crystal  symmetry  system  measured  theory  remark  result
CaIn2O4  Fd-3m  -  -  LDA  doubtful: it includes the strain energy of another functional's geometry  enthalpy of formation -2.30 eV/atom
KSbO2  C2/c  -  -  AM05  -  theoretical band-gap energy 1.83 eV
BaB2GeO6  R-3  +1.5% uniaxial strain along [0001], other dimensions held  -  HSE06+BSE  -  exciton binding energy (lowest direct state) 1.088 eV; excitation energy of the lowest-lying bright excitonic state 5.620 eV; refractive index n at 589 nm with electron-hole interaction 1.858
Ru2B3  P63/mmc  -  -  PBEsol  -  N(E) within ~0.2 eV of E_F 0.187 states/eV per atom
NaLiSrSiO4  I-4  -  -  HSE06  -  volume 12.0 Å³/atom
SrNiGe3  Fmm2  -  -  PBEsol  -  N(E) within ~0.4 eV of E_F 0.330 states/eV per atom; max. Γ phonon freq. (computed cell) 250.6 cm^-1
Zr3Hf2AlC2  P3m1  -  -  HSE06  doubtful: it includes the strain energy of another functional's geometry  enthalpy of formation -0.67 eV/atom
CuAu-ordered GaAlAs2  P-4m2  -  -  r2SCAN  without LO-TO splitting  ω_max(Γ) 375 cm^-1
tetragonal InTe  I4/mcm  -  formation enthalpy -0.373 eV/atom (298 K)  LDA  -  enthalpy of formation -0.27 eV/atom
CdPt2In  Pmm2  -  -  PET-OMat-S (machine-learned potential)  -  volume 17.9 Å³/atom
Ta2WVS8  Pmm2  -  -  LDA  -  N(E) within ~0.4 eV of E_F 0.578 states/eV per atom; electron spin polarization in an energy window around E_F -0.51 %; largest on-site spin moment 0.336 Bohr magnetons
alpha-Ti  -  -  bulk modulus 105.1 GPa (300 K)  PBEsol  -  bulk elastic modulus 119 GPa
ZrTaNb  I4mm  -  -  PET-OMat-S (machine-learned potential)  -  enthalpy of formation 0.06 eV/atom
SnH4  I-43m  -  -  SevenNet-0+D3(BJ) (machine-learned potential)  -  volume 19.2 Å³/atom
ZrPtNiGa  P-6m2  -  -  PBEsol  -  N(E) within ~0.2 eV of E_F 0.590 states/eV per atom; shear modulus (VRH average) 63.87 GPa; VRH-averaged elastic modulus E 171.3 GPa; C11 267.6 GPa; C12 152.5 GPa; C13 118.9 GPa
Hf2InO  R3m  -  -  r2SCAN+rVV10  -  N(E) within ~0.2 eV of E_F 0.681 states/eV per atom; ⟨v_F⟩ 2.696 10⁵ m/s